Task: estimate the optB88-vdW result for Bi2AuSb in R-3m, no. 166.
Answer: mean density of states in a window of roughly ±0.4 eV centred on E_F 0.460 states/eV per atom

Task: estimate the r2SCAN meta-GGA result for a Cl_O center in OsAcRb2O6 in Fm-3m, no. 225 (x_Cl = 4.17%).
Answer: mean density of states in a window of roughly ±0.4 eV centred on E_F 0.525 states/eV per atom

Q: What does GFN1-xTB (tight binding) give for a P_i (q = 0) center in InB4P5 in Cm, no. 8 (periodic cell with 30 atoms)?
A: The mean density of states in a window of roughly ±0.4 eV centred on E_F is 0.076 states/eV per atom.

Task: estimate the DFT (PBEsol) result for a Ge_Si center in CoRhSrSi2 in I-4m2, no. 119 (1 out of 10).
Answer: mean density of states in a window of roughly ±0.4 eV centred on E_F 0.451 states/eV per atom